1. C–H bond scission in adsorbed ethylcyclopentadienyl to give cyclo[C(CHCH3)CHCHCHCH]* + H* on Mo(110): r²SCAN+rVV10//rev-vdW-DF2 (remark: not checked against measurements) ΔE_rxn (species adsorbed separately) -0.78 eV